Task: estimate the rev-vdW-DF2 result for Hf2PtTe6 (R-3).
Answer: stiffness matrix element C33 30.38 GPa, stiffness matrix element C44 10.15 GPa and ν (Hill average) 0.289

Q: What does DFT-PBEsol give for SrCaY4O8 (F-43m)?
A: The calculated direct gap E_g,dir is 4.212 eV.